Calculations on the etch step (*O)2Si(CH3)2 + H2O(g) → (*O)Si(CH3)2(OH) + *OH (H2O breaking the Si-O back bond) on a-SiO2 surface at a coverage of 4.1 Si-CH3 nm⁻² (site: Si, initial bonds: O 1.64 Å, O 1.65 Å, C 1.84 Å, C 1.85 Å, bond broken: 1.64 Å, cell area: 1.45 nm²) with r2SCAN+rVV10 (remark: one patch of a glass that a learned potential made; one site of one small amorphous model; charges from the smooth valence density) yield a q_Bader(TS) summed over the atoms from the gas of -0.04 e. With r2SCAN+rVV10, we obtain for the etch step HBr(g) → Br (on 1 Si) + H (on 1 N) (HBr splitting its H-Br bond, starting over Si and N) on pristine β-Si3N4(10-10) (in-plane cell area of 1.32 nm²) (remark: charges from the smooth valence density) a q_Bader(TS) summed over the atoms from the gas of 0.03 e.